Simulation summary

formula	case	functional	remark	result
an O vacancy with added H near the interface of amorphous HfO2 on amorphous Al2O3	0.9 Å into the amorphous HfO2 from interface 1	HISS	one site in one model; the passivant doesn't stay bonded at the defect; includes a wider rearrangement of the stack; the same calculation in HSE06 missed its lab check	transition level above valence band of amorphous HfO2 (+3/+1) 3.73 eV
V_O + 2 H near the amorphous HfO₂/amorphous SiO₂ interface, model 2	1.0 Å from interface 1 on the amorphous HfO₂ side	HSE	one site in one model; a metastable level; the passivant doesn't stay bonded at the defect; this method missed its lab check	transition level above valence band of amorphous HfO2 (+3/+2) 1.46 eV
In on As's site near the interface of HfO2 on In-terminated InAs(001)	8.2 Å into the InAs from interface 1, the upper cation-terminated (001) face of InAs against HfO2, at a site bonded to 4 In	HSE	one site in one model; one charge is only metastable; this method missed its lab check	transition level above valence band of amorphous HfO2 (-1/-2) 3.44 eV; transition level below conduction band of amorphous HfO2 (-1/-2) 2.12 eV